DFT (PBE) run on Li4GeS3O [Cmc21] finished: formation energy = -1.23 eV per atom
DFT (PBEsol) run on Ba₃Sr₃Pb₂O₂ [P4̄m2, No. 115] (remark: doubtful: it includes the strain energy of another functional's geometry) finished: formation energy = -1.45 eV per atom
PET-OMAD-S (machine-learned potential) run on Cd₃Hg₃Se₅Te [P3m1, No. 156] finished: formation energy = -0.36 eV per atom
PET-OMAD-S (machine-learned potential) run on PbSnSSe [P3m1] finished: formation energy = -0.44 eV per atom